monoclinic Ta6S (001) grown on tetragonal TiAl (101) by r2SCAN+rVV10 → work of separation 4.18 J/m², shortest distance across 2.58 Å, contact potential -0.684 eV
Fm-3m Pt(111) on Pnnm In4Se3(010) by r2SCAN+rVV10 with HSE06 band edges (remark: this method failed a lab check: a barrier's change between two metals on one substrate) → electron barrier 0.182 eV, hole barrier 0.441 eV